- (0001) surface of β-Si$_3$N$_4$ terminated by Cl (6.0 nm⁻²) and NH (6.0 nm⁻²), etch step (*N)2(*NH)SiCl + HCl(g) + H2O(g) → (*N)2SiCl2···*NH2 + H2O(g) (HCl adding across the Si-N back bond (to *NH), with H2O as the proton's relay), 1.50 nm² cell: RPBE//r²SCAN+rVV10 (remark: not checked against measurements) co-adsorption energy of both molecules before reaction (negative if bound) -0.10 eV, reaction energy (from the separated reactants to the separated products) 2.46 eV